DFT results

With HSE06 hybrid DFT, we obtain for YCoC in P42/mmc a density of states within about 0.2 eV of the Fermi level of 0.177 states/eV per atom, a spin polarisation near the Fermi level of 11.31 % and a largest spin moment on one atom of 2.007 μB.
With DFT (PBEsol), we obtain for trigonal Ti2VSi2C5 in P3m1, no. 156 a volume of 11.5 Å³ per atom.
Calculations on tetragonal IrZrAs in P4/nmm, no. 129 with r2SCAN meta-GGA yield a lattice constant a of 4.584 Å, a lattice constant c of 5.732 Å, a density of 9.879 g/cm³ and a mean distance to the nearest neighbour of 2.692 Å.
With DFT (PBEsol), we obtain for tetragonal In2Ru in P4/mmm, no. 123 a bulk modulus of 118 GPa.
With HSE06 hybrid DFT, we obtain for Cu4Hg2SiGeS4Se4 in P1 a calculated smallest direct gap of 1.087 eV.
Calculations on orthorhombic Bi2CdBa2 in Cmc21, no. 36 with PET-OMat-S (machine-learned potential) yield a bulk modulus of 25 GPa.
Calculations on Hf2SnO in Cc with r2SCAN meta-GGA yield an elastic Debye temperature of 268.1 K.
Calculations on orthorhombic PtFe7 in Cmmm, no. 65 with PET-OMat-S (machine-learned potential) yield a volume of 12.3 Å³ per atom.
Calculations on In3Al2P3Sb2 in Imm2 (-1% uniaxial strain along [100]) with HSE06 hybrid DFT yield a calculated band gap of 1.15 eV.
Calculations on trigonal BiZr6Ti in P-3, no. 147 with mBEEF yield a density of states within about 0.4 eV of the Fermi level of 1.325 states/eV per atom.
Calculations on orthorhombic CdNa2Br4 in Cmmm, no. 65 (-2.25% uniaxial strain along [001], other dimensions held) with HSE06 hybrid DFT yield a mean distance to the nearest neighbour of 2.841 Å, a shortest distance from Cd to its first shell of neighbours of 2.799 Å and a longest distance from Cd to its first shell of neighbours of 2.802 Å.
Calculations on monoclinic C8H2I4O4 in C2/m, no. 12 (at 4.5 GPa) with HSE06+D3 yield a volume of 15.2 Å³ per atom.